First-principles data

Q: What does SevenNet-l3i5 (machine-learned potential) give for Sc substituting for Ti in HfTiO4 [Pmc21] (1 in 4)?
A: The energy of substitution is 0.76 eV.

Q: What does SCAN give for monoclinic In₂AlGa₅As₈ (indium aluminum gallium arsenide) [Cm]?
A: The average electron effective mass is 0.03 m0.